When the band of the C-B stretch of BH2 bonded to C and Si (mixed with the Si-C stretch of C bonded to B and three Si; one mode per cell) at the reacting site after the step BH3(g) → BH2* + H* (at the two atoms of one dimer (bare Si and bare C)) on clean Si(001)-2×1 (2.4 nm² cell) is calculated with r2SCAN+rVV10 (remark: not checked against measurements; the product may have lower forms), the infrared band strength per cell for out-of-plane polarisation is 12 km/mol.